Calculated properties

r2SCAN shifted to the HSE06 gap + spin-orbit coupling predicts that FrGeF5 in Imma has a refractive index at 589 nm (along a) of 1.46, a refractive index at 589 nm (along b) of 1.45 and a refractive index at 589 nm (along c) of 1.45.